DFT results

[DFT (PBE)] Ga4As3P [P-43m]: a-axis length = 5.685 Å, crystal density = 4.832 g/cm3, mean nearest-neighbour distance = 2.438 Å